In the lab, unstrained GaP (F-43m) shows a smallest direct gap of 2.9 eV (0 K). GaP in #186 (on the lattice of InP) was studied in DFT-HSE06, where its calculated minimum direct band gap equals 0.540 eV.

La2ScRuO6 in #123 (at 6 GPa) was studied in DFT-PBEsol, where its calculated E_gap equals 0.00 eV.